Computed values

Zn(acac)2 on hydroxylated α-Al2O3(0001) (15.3 bridging OH/nm²), 0.73 intact molecules per nm² by r2SCAN+rVV10 (remark: not checked against measurements) → adsorption energy (negative if bound) -2.01 eV
TiF4 adsorbed on Si-terminated C54-TiSi2(111) precovered with 17.6 Ti per nm², 1.36 nm² cell by optB88-vdW//rev-vdW-DF2 (remark: the same calculation in rev-vdW-DF2 missed its lab check on clean surfaces; the program warned about an electronic state) → adsorption energy E_ads (negative = bound) -4.72 eV
dicobalt hexacarbonyl tert-butylacetylene adsorbed on hydroxylated monoclinic ZrO2(-111), with 4.5 bridging OH per nm², 0.75 intact molecules per nm² by RPBE-D3//r2SCAN+rVV10 (remark: not checked against measurements; at best metastable, as a reacted form is lower in r2SCAN+rVV10) → adsorption energy (negative if bound) -1.00 eV
HCl adsorption complex on OH-covered amorphous InGaZnO4, with 6.9 OH groups/nm², 0.86 intact molecules per nm² by ωB97M-V//r2SCAN+rVV10 (remark: not checked against measurements; one small patch, and a learned potential made the glass; the surface is metastable, as it has a lower form; at best metastable, as a reacted form is lower in r2SCAN+rVV10) → adsorption energy (negative if bound) -0.28 eV
N2/Ni(111) adsorption system by RPBE//rev-vdW-DF2 (remark: the same calculation in rev-vdW-DF2 missed its lab check) → adsorption energy E_ads (negative = bound) -0.09 eV, formation energy relative to NH3(g) and H2(g) 1.52 eV
NMe3 adsorbed on bare CoSi2(111), ending in a Si-Co-Si trilayer, coverage 0.91 per nm², intact by vdW-DF2 (remark: not checked against measurements) → adsorption energy (negative if bound) -0.79 eV
atomic N adsorbed on bare rutile TiO2(110), coverage 0.87 per nm² by HSE06-D3//r2SCAN+rVV10 (remark: not checked against measurements; depends on the slab's thickness; at best metastable, as a reacted form is lower in r2SCAN+rVV10) → adsorption energy (negative if bound) -1.18 eV, adsorption energy E_ads, with ½ E(N2) as the adsorbate reference 3.73 eV
atomic O adsorbed on GaAs(100)-(2×2), ending in As-S pairs, coverage of 0.78 nm⁻² by rev-vdW-DF2//r2SCAN+rVV10 (remark: not checked against measurements; a bond of the surface opens) → adsorption energy (negative if bound) -5.14 eV, adsorption energy E_ads, with ½ E(O2) as the adsorbate reference -2.06 eV
CH3CH2CH3 adsorbed on the (110) facet of Mo5Si3 with Si as the terminating layer by optB88-vdW//rev-vdW-DF2 (remark: the same calculation in rev-vdW-DF2 missed its lab check) → adsorption energy E_ads (negative = bound) -0.41 eV, formation energy relative to CH4(g) and H2(g) 0.92 eV
OH on fluorinated bixbyite Y2O3(111) (3.1 bridging F/nm²), 0.52 intact molecules per nm² by r2SCAN+rVV10 (remark: not checked against measurements; the gap nearly closes, so it's sensitive to the cell and method; a bond of the surface opens) → adsorption energy (negative if bound) -1.97 eV
RuOF3/Ru(0001) adsorption system by rev-vdW-DF2 (remark: this method missed its lab check) → adsorption energy E_ads (negative = bound) -4.55 eV, E_f (vs. Ru(s), HF(g), H2O(g), H2(g)) 0.09 eV
Al(tBu)3 adsorbed on α-cristobalite SiO2(101) with 4.9 single silanols per nm², coverage 0.61 per nm², intact by rev-vdW-DF2//r2SCAN+rVV10 (remark: the same calculation in r2SCAN+rVV10 missed its lab check) → adsorption energy (negative if bound) -1.29 eV